Computed values

TaMo3O8 (R-3), on the lattice of TaRu3O8 / r²SCAN / average distance from each atom to its closest neighbor 1.984 Å / average Mo-site bond length (6 nearest neighbors) 2.014 Å